First-principles data

At the rev-vdW-DF2 level, CH₃(ads) on CO-precovered Rh(111) with a CO areal density of 6.0 × 10^14 cm⁻² (slab cell with a surface area of 1.01 nm²) shows a net adsorbate charge (Bader partitioning of the electron density) of -0.03 e, a work function change upon adsorption, ΔΦ of -0.15 eV and a highest unscaled harmonic adsorbate frequency ω_max of 3058 cm^-1.

According to harmonic transition-state theory on optB88-vdW//rev-vdW-DF2, scission of SiI₃* into SiI₂* and I* on the (100) face of the δ phase of Ni₂Si terminated by Ni (axes b < a < c) (remark: the same calculation in rev-vdW-DF2 missed its lab check on barriers; no saddle was found on the path) has a base-10 logarithm of the forward reaction rate constant in s⁻¹ at 200 °C of 13.0, a base-10 logarithm of the forward reaction rate constant in s⁻¹ at 300 °C of 13.1 and a base-10 logarithm of the forward reaction rate constant in s⁻¹ at 400 °C of 13.1.

At the HSE06//r²SCAN+rVV10 level, the reaction OH(surface) + HF(g) → F(surface) + H2O(g) on F-substituted a-HfO₂, 0.8 of the initial 6.7 OH per nm² exchanged for F (1.20 nm² slab cell) (remark: not checked against measurements; one patch of a glass that a learned potential made) shows an average reaction energy from zero to this coverage of -0.77 eV.

At the harmonic transition-state theory on RPBE//rev-vdW-DF2 level, the dissociation of adsorbed SiF₃N(CH₃)₂ into adsorbed N(CH₃)₂ and SiF₃ on Si-terminated hexagonal MoSi₂(101̄1) (remark: the saddle is mainly another motion than the bond's breaking; the reactant is unbound in this method, so this means little) shows a base-10 logarithm of the forward reaction rate constant in s⁻¹ at 200 °C of 2.2, a base-10 logarithm of the forward reaction rate constant in s⁻¹ at 300 °C of 3.7 and a base-10 logarithm of the forward reaction rate constant in s⁻¹ at 400 °C of 4.8.

At the PBEsol level, polar orthorhombic Hf₀.₅Zr₀.₅O₂ with Te substituting for 3.12% of the cations (stress-free, single Zr₁₆Hf₁₅TeO₆₄ special quasirandom structure, lowest-barrier path found without constraints for polarization reversal in 32 formula units) (remark: not checked against measurements) shows a polarization reversal barrier of 56.7 meV per formula unit.

At the r2SCAN level, interstitial Ti (Tiᵢ) diffusion in GaAs (path: the lowest for long-range travel, charge +2) shows a migration energy barrier of 1.32 eV.

According to LAK on r²SCAN geometries, an O atom (bonded to 4 Ga at 1.92 to 2.28 Å) in amorphous In-Ga-O with In:Ga = 1:5 (quenched, defect-free, sample ID 2) (remark: such values missed their lab check; a learned potential made the glass; the sign means little, as η is near 1) has an electric quadrupole coupling constant C_Q of the O-17 nucleus of 1.57 MHz.

According to harmonic transition-state theory on r²SCAN+rVV10//rev-vdW-DF2, the reaction MoCpCl* → MoCl* + (Cp)* on Mo(110) (remark: the same calculation in rev-vdW-DF2 missed its lab check on barriers) has a base-10 logarithm of the forward reaction rate constant in s⁻¹ at 200 °C of 7.5, a base-10 logarithm of the forward reaction rate constant in s⁻¹ at 300 °C of 8.4, a base-10 logarithm of the forward reaction rate constant in s⁻¹ at 400 °C of 9.1 and a log10(k_rev/s⁻¹) at 300 °C, per site at unit coverages of 11.3.

At the r2SCAN level, interstitial Mn (Mnᵢ) diffusion in AlN (path: the lowest for long-range travel within one plane, charge +2) (remark: a rival form or path lies close; the supercell may bias an open shell's anisotropy; not checked against measurements) shows a migration barrier at a hydrostatic volumetric strain of -1.5% of 1.304 eV, a migration barrier at a hydrostatic volumetric strain of +1.5% of 1.213 eV, an Em at -2% biaxial (001) in-plane strain of 1.078 eV, an Em at +2% biaxial (001) in-plane strain of 1.404 eV, an Em under [100] uniaxial stress at -1% strain (most favourable orientation) of 1.242 eV and an Em under [100] uniaxial stress at +1% strain (most favourable orientation) of 1.294 eV.

At the DD-PBE0 level, the O₂ interstitial in amorphous InGaZnO₄ with a low mass density of 5.24 g cm⁻³ (averaged over sites bordering voids) (remark: a learned potential made the glass; not checked against measurements, and a related check on crystals missed) shows an effective U parameter (correlation energy) of -0.06 eV.

At the RPBE on r²SCAN geometries level, the recoil ejection of Br from the surface of initially bare Si(100), with buckled dimers (p(2×2)), then modified (added HBr: 1.7 per nm²) (kick along the outward normal to the Br atom, which has 1 Br-Si bond to the surface and is outermost, 1.18 nm² cell at 0 K) (remark: the same calculation in r2SCAN missed its lab check on differences between elements' cohesive energies) shows a vertical dissociation energy for removing a neutral bromine atom at fixed geometry of 3.32 eV.

According to r2SCAN, Ir dissolved in Cu (Fm3̄m, cubic) (remark: this method missed its lab check on differences between solutes) has an equilibrium Ea for diffusion via vacancies, from the ground-state site of 2.65 eV.

According to RPBE//r²SCAN+rVV10, β-Si3N4(0001) with 6.0 OH and 6.0 NH per nm², after replacing 4.0 OH per nm² by Cl (1.50 nm² cell) (remark: the starting surface has a lower form) has a shift of the vacuum level from the unmodified surface, relative to the potential deep in the slab of -0.12 eV.

At the HISS level, O at an interstitial site in amorphous In-Ga-Zn oxide (In:Ga:Zn = 5:1:6 at. ratio) (at a site where it rests at charge 0 as a peroxide ion, with O bonded to Ga at 1.88 Å, In at 2.37 Å, and O bonded to Zn at 2.01 Å, Zn at 2.12 Å, In at 2.36 Å, Fermi level at the conduction band minimum, against ½O2) (remark: a learned potential made the glass; not checked against measurements, and a related check on crystals missed; one site in one model; includes a lasting rearrangement of the glass) shows a formation energy of the defect in the -2 charge state of -1.31 eV.

According to r²SCAN+rVV10, Hf₀.₅Zr₀.₅O₂ with the monoclinic P21/c structure and 6.25% cationic substitution by Ge (on a (111) polar-phase template at +2% epitaxial strain, in its own energetically favored orientation, one Hf₁₅Zr₁₅Ge₂O₆₄ quasirandom configuration) has an average Bader charge of Ge of 2.51 e, an average Bader charge of Hf of 2.72 e, an average Bader charge of Zr of 2.68 e and an average Bader charge of O of -1.34 e.

According to ωB97X-D3(BJ), the transition state of the gas-phase ligand exchange AlF3 + SiCl4 → AlClF2 + SiCl3F (singlet path) has a magnitude of the imaginary vibrational frequency of 93 cm^-1 and a Hirshfeld fragment charge (first reactant) of -0.09 e.

At the r²SCAN with semicore states level, a Zn atom (bonded to 4 O at 1.92 to 2.05 Å) in In-Ga-Zn oxide (amorphous, 2:1:3 metal atomic ratio) (quenched, defect-free, sample ID 1) (remark: such values missed their lab check; a learned potential made the glass) shows a C_Q(⁶⁷Zn) of 21.9 MHz.

According to r2SCAN, the H-vacancy pair (Hᵢ–V_B) in h-BN (at the measured lattice, charge -2, C1 symmetry, local vibrational mode: the only one, mainly a stretch of N-H) (remark: the structure may be metastable in r2SCAN) has a kinetic energy distribution (KED) fraction for the H atom in the defect of 0.92, a fraction of the mode's kinetic energy on one N atom 1.06 Å from the defect H atom of 0.07 and a vibration angle of the defect's H atom with respect to the c-axis of 87 °.

At the transition-state theory on PBEsol with r²SCAN+rVV10's prefactor level, one Cu adatom on the Ir(111) surface biaxially compressed by 3% (remark: not checked against measurements; only a scale, as the barrier is under 3 kT) shows an adatom hop rate per path along the easy diffusion direction at 400 °C of 1.7e+11 s⁻¹.

According to r²SCAN+rVV10, interstitial Fe inside the layer in free-standing monolayer 2H-MoTe2 has a favored charge state with the Fermi energy at the gap centre of 0.00 e.

According to LAK on r²SCAN geometries, a Zn atom (bonded to 4 O at 1.88 to 2.07 Å) in amorphous In-Ga-Zn oxide (In:Ga:Zn = 1:1:2) (defect-free, quenched sample 2) (remark: such values missed their lab check; a learned potential made the glass) has a C_Q(⁶⁷Zn) of 23.5 MHz.

At the HSE06 at r²SCAN's lattice level, N on O's site next to a vacancy of O in wurtzite ZnO (P63mc) (charge -1, Cs symmetry, local vibrational mode: the highest of 3) (remark: its lab check passed, but had no case like this) shows a harmonic vibrational wavenumber of 653 cm^-1.

At the HSE06 on r²SCAN geometries level, an O atom (neighbours Ga at 1.90 Å (which has 4 O), Zn at 1.94 Å (4 O), Zn at 1.98 Å (3 O), Zn at 2.05 Å (3 O); 3.17 Å from the defect) at an O vacancy (charge 0; the missing O was bonded to 4 Zn; nearest metals Zn at 1.5 Å, Zn at 1.8 Å, Zn at 1.9 Å, Zn at 3.2 Å and Zn at 3.3 Å) in In-Ga-Zn oxide (amorphous, 1:1:4 metal atomic ratio) (remark: such values missed their lab check; a learned potential made the glass; the sign means little, as η is near 1) shows an electric quadrupole coupling constant C_Q of the O-17 nucleus of -2.21 MHz and a quadrupolar asymmetry parameter ηQ of 0.82.

According to scalar-relativistic r²SCAN, an isolated pair of neutral Sc and Sr atoms (lowest electronic state found, positive if the Sr end is positive) has an electric dipole moment at an internuclear distance of 2 Å of 1.72 D, an electric dipole moment at an internuclear distance of 2.2 Å of 2.60 D, an electric dipole moment at an internuclear distance of 2.4 Å of 2.80 D, an electric dipole moment at an internuclear distance of 2.6 Å of 0.30 D, an electric dipole moment at an internuclear distance of 2.8 Å of 0.70 D and an electric dipole moment at an internuclear distance of 3 Å of 1.00 D.

At the r²SCAN+rVV10 level, the band of the O-H stretch of OH bonded to Si (one mode per cell) at the reacting site before the step O-H* + SiMe3(NMe2) → O-SiMe3* + HNMe2 on dried a-SiO₂ surface (strained, exposed Si, 1.4 free OH nm⁻²) (1.5 nm² per periodic cell) (remark: such values missed their lab check in r2SCAN+rVV10; one small patch, and a learned potential made the glass) shows an ω_harm of 3845 cm^-1, an anharmonic wavenumber estimated from a Morse potential of 3660 cm^-1 and a harmonic frequency of the deuterated isotopologue (D replacing H) of 2800 cm^-1.

According to transition-state theory on optB88-vdW//r²SCAN+rVV10, the reaction [C2H5O]* + MoF6 → F* + [C2H5O]MoF5 at a full inhibitor layer of ethanol (bound by EtOH + OH* → C2H5O* + H2O; 5.4 per nm²), less one molecule per cell, on amorphous Al₂O₃ film surface with an areal OH density of 7.2/nm² (surface cell area 1.11 nm², p = 10 Pa) (remark: not checked against measurements; from a constrained structure, not a true saddle; one patch of a glass that a learned potential made; the slab has a lower form; with estimated vibrations) has an Arrhenius activation energy of the reaction from the adsorbed state at 400 °C of 0.45 eV, a log10[k(400 °C)/s⁻¹] for the adsorbed precursor state reacting of 9.9, a log10 of the reverse rate constant in s⁻¹ at 400 °C of 3.6 and a log10 of the reactive uptake coefficient at 400 °C of -1.9.

At the scalar-relativistic r²SCAN level, a free pair of neutral helium and vanadium atoms (lowest state identified, negative values mean the vanadium end is negative) shows an electric dipole moment at an internuclear distance of 0.6 Å of 2.48 D, an electric dipole moment at an internuclear distance of 0.7 Å of 2.50 D, an electric dipole moment at an internuclear distance of 0.8 Å of 2.19 D, an electric dipole moment at an internuclear distance of 0.9 Å of 1.67 D, an electric dipole moment at an internuclear distance of 1 Å of 1.03 D and an electric dipole moment at an internuclear distance of 1.1 Å of 0.61 D.

According to optB88-vdW//r²SCAN+rVV10, the reaction Ru(tmm)(CO)3 → Ru(tmm)(CO)2* + CO (Ru(tmm)(CO)3 = tricarbonyl(trimethylenemethane)ruthenium) on TiN(111), with a full layer of F in the places of the next N (0.93 nm² cell) (remark: r2SCAN+rVV10 missed its lab check on barriers; a higher saddle may lie on the way) has an activation barrier from the adsorbed state of 1.77 eV and an ETS − E(separated reactants) of 1.26 eV.

According to rev-vdW-DF2//r²SCAN+rVV10, the reaction La* + 3 Cl* → La vacancy + LaCl3(g) at a top La atom (originally bonded to 8 Cl) on LaCl3(10-10) (1.96 nm² cell) (remark: not checked against measurements) has an energy required for desorption of the etch product of 4.51 eV.

According to optB88-vdW//PBE0-D3(BJ), the gas-phase reaction Al(N(CH3)2)2(CH3O) → AlH(N(CH3)2)(CH3O) + CH3NCH2 (remark: the same calculation in ωB97M-V missed its lab check on main-group barriers) has an activation enthalpy at 298 K (one step) of 154.0 kJ/mol.

According to ωB97M(2)//PBE0-D3(BJ), the gas-phase reaction SeMe(iPr) → SeMe + iPr has a bond dissociation enthalpy at 298 K of 258.6 kJ/mol.

According to BEEF-vdW on rev-vdW-DF2 geometries, an ordered monolayer of the amine C10H6F17N (R-NH2 → RNH2*, R = 1H,1H,2H,2H-perfluorodecyl) on clean W(110) single-crystal surface (2.83 molecules/nm², 1 per cell) (remark: this kind of calculation missed its lab check; such changes were mostly too negative) has a work-function modification Δϕ due to the coating of -1.32 eV.